Calculated properties

monoclinic ZrO₂, Sc substituting for Zr neighboring Ta substituting for Zr, charge 0, atom: Sc with 7 O at 2.06 to 2.39 Å, part of the defect / r2SCAN ΔSCF (remark: such values missed their lab check, which had only other elements) / core-level Sc 2p binding-energy shift (relative to Sc on Zr's site at charge -1): 0.25 eV / initial-state part of the Sc 2p shift (relative to Sc on Zr's site at charge -1): 0.24 eV / final-state (screening) part of the Sc 2p shift (relative to Sc on Zr's site at charge -1): 0.01 eV
monoclinic HfO₂ (P2₁/c), Sc substituting for Hf neighboring interstitial Li, charge 0, atom: Sc with 7 O at 2.07 to 2.37 Å and 1 Li at 2.36 Å, part of the defect / HSE06 ΔSCF on r2SCAN geometries (remark: such values missed their lab check, which had only other elements) / core-level Sc 2p binding-energy shift (relative to Sc on Hf's site at charge -1): 0.15 eV
C-type Sc₂O₃, Zr substituting for Sc neighboring Zr substituting for Sc, charge 0, on the Sc site with 6 O at 2.08 to 2.16 Å, atom: Sc with 6 O at 2.08 to 2.32 Å, 3.4 Å from the defect / r2SCAN ΔSCF (remark: such values missed their lab check, which had only other elements) / core-level Sc 2p binding-energy shift (relative to the same site in the perfect crystal): -1.46 eV / core-level Sc 2p binding-energy shift (relative to the mean over Sc's sites in the perfect crystal): -1.48 eV / initial-state part of the Sc 2p shift (relative to the same site in the perfect crystal): -0.43 eV / final-state (screening) part of the Sc 2p shift (relative to the same site in the perfect crystal): -1.03 eV